Simulation summary

- Rb2KTeH [P4/mmm]: WC elastic constant C13 7.24 GPa, elastic constant C33 31.66 GPa, elastic constant C44 11.32 GPa, VRH Poisson's ratio 0.203, polycrystalline longitudinal sound velocity 2.951 km/s, transverse elastic wave velocity in the polycrystal 1.801 km/s
- LiZnAsO4 [No. 82]: GGA-PBEsol elastic constant C13 53.87 GPa, elastic constant C33 74.33 GPa, elastic constant C44 34.98 GPa, VRH Poisson's ratio 0.336, polycrystalline longitudinal sound velocity 4.716 km/s, transverse elastic wave velocity in the polycrystal 2.345 km/s
- NbGe2 [No. 139]: GGA-PBEsol elastic constant C13 78.56 GPa, elastic constant C33 336.0 GPa, elastic constant C44 157.1 GPa, isotropically averaged Drude plasma energy 5.291 eV, in-plane Drude plasma frequency 5.655 eV, Drude plasma frequency for light polarized along c 4.475 eV
- KIrSe2 [No. 160]: GGA-PBEsol elastic constant C13 34.89 GPa, elastic constant C33 75.02 GPa, elastic constant C44 24.82 GPa, VRH Poisson's ratio 0.278, polycrystalline longitudinal sound velocity 3.826 km/s, transverse elastic wave velocity in the polycrystal 2.121 km/s
- CuCd2AlSe4 [No. 121]: GGA-PBEsol elastic constant C13 53.15 GPa, elastic constant C33 80.06 GPa, elastic constant C44 27.93 GPa, VRH Poisson's ratio 0.348, polycrystalline longitudinal sound velocity 4.065 km/s, transverse elastic wave velocity in the polycrystal 1.962 km/s
- Au2In [I4/mmm]: r²SCAN elastic constant C13 96.55 GPa, elastic constant C33 238.9 GPa, elastic constant C44 16.61 GPa, VRH Poisson's ratio 0.438, polycrystalline longitudinal sound velocity 2.845 km/s, transverse elastic wave velocity in the polycrystal 0.944 km/s
- Sc2Mn3Ir [No. 166]: r²SCAN (remark: doubtful: it relaxed to a cell whose proportions differ from the given one's by over 8%) elastic constant C13 43.06 GPa, elastic constant C33 163.7 GPa, elastic constant C44 62.10 GPa, largest local magnetic moment (spin contribution) 3.304 Bohr magnetons, VRH Poisson's ratio 0.233, polycrystalline longitudinal sound velocity 4.529 km/s
- Sc2CuIn [No. 123]: GGA-PBEsol elastic constant C13 70.85 GPa, elastic constant C33 113.8 GPa, elastic constant C44 61.03 GPa, isotropically averaged Drude plasma energy 3.770 eV, in-plane Drude plasma frequency 3.934 eV, Drude plasma frequency for light polarized along c 3.419 eV